When CSi9 [R3m] is calculated with PET-MAD-S 1.6 (machine-learned potential), the formation energy is 0.19 eV/atom. We ran PW91 on Hf3NbAlSi3 [Pm] (remark: doubtful: it includes the strain energy of another functional's geometry) and found that its formation energy is -0.66 eV/atom. We ran LDA on Mo3ReS8 [P-6m2] (remark: doubtful: it includes the strain energy of another functional's geometry) and found that its formation energy is -0.92 eV/atom. When HfGeO4 (hafnium germanate) [P-42_1m] is calculated with SevenNet-0 (machine-learned potential), the formation energy is -2.55 eV/atom. We ran LAK on Hf2S3Se [Imm2] (remark: doubtful: it includes the strain energy of another functional's geometry) and found that its formation energy is -1.50 eV/atom. When Al3B5N8 [Pmm2] is calculated with LDA (remark: doubtful: it includes the strain energy of another functional's geometry), the formation energy is -1.16 eV/atom. When ordered Cd0.25Zn0.75S [Amm2] is calculated with SevenNet-0 (machine-learned potential), the formation energy is -0.71 eV/atom. We ran PBE on NbWS2Se2 [P3m1] (remark: doubtful: it includes the strain energy of another functional's geometry) and found that its formation energy is -0.80 eV/atom.